First-principles data

With DFT (PBEsol), we obtain for the RuCuAl3(1 1 0) surface in I4mm (4.4 Å thick layer) a γ_surf of 1.50 J m⁻².